DFT results

triclinic ZnSbSe2S [P-1] | rVV10 | bulk modulus 32 GPa
trigonal Cd3Sn3S4Se2 [P3m1] | r2SCAN | bulk modulus 66 GPa
monoclinic YAlN2 (yttrium aluminum nitride) [C2/m] | LDA | bulk modulus 138 GPa
orthorhombic Cs2SI2Cl2Br2 [Fmmm] | PET-MAD-S 1.6 (machine-learned potential) | bulk modulus 15 GPa
trigonal KGeO6I [P312] | HSE06 | bulk modulus 63 GPa
cubic Mg-Y-Sc-Al compound MgYScAl [F-43m] | SevenNet-0 (machine-learned potential) | bulk modulus 62 GPa
Y3IrPd2Al3 [P-62m] | PET-OMat-S (machine-learned potential) | bulk modulus 97 GPa
Cd2Ge [Fm-3m] | HSE06 | bulk modulus 52 GPa
tetragonal Mn-Mo-Ru compound Mn3MoRu2 [P4/mmm] | PET-OMat-S (machine-learned potential) | bulk modulus 183 GPa
Au2Al2SeS3 [Pm] | rVV10 | bulk modulus 28 GPa
hexagonal WTiGe2 (tungsten titanium germanide) [P-6m2] | PET-OMAD-S (machine-learned potential) | bulk modulus 160 GPa
tetragonal ZrAu5Sb (zirconium gold antimonide) [P4/mmm] | HSE06 | bulk modulus 106 GPa
triclinic ZnIn3PTe3Se [P1] | PET-MAD-S 1.6 (machine-learned potential) | bulk modulus 33 GPa
Cd3HgTe4 [P-4m2] | PBEsol | bulk modulus 42 GPa
monoclinic NiP2 [C2/c] | PET-OMAD-S (machine-learned potential) | bulk modulus 122 GPa
tetragonal Ta-Nb-Ru-Rh compound TaNbRu4Rh2 [P4/mmm] | PBEsol | bulk modulus 297 GPa